[r2SCAN molecular dynamics] hexagonal SiC [P6₃mc], Si primary knock-on atom (PKA), 4H structure, 0 K, supercell of 192 atoms, struck atom 4-fold coordinated by C on one of the symmetry-distinct sites, initial kinetic energy 61.6 eV, directed ≈3° from [0001] and 3° from the line to a bonded atom, aimed 0.1 Å wide of the C atom 1.9 Å down the path, one simulation: kinetic energy of the struck atom (at 414.27 fs) = 0.09 eV, kinetic energy of the struck atom (at 621.47 fs) = 0.04 eV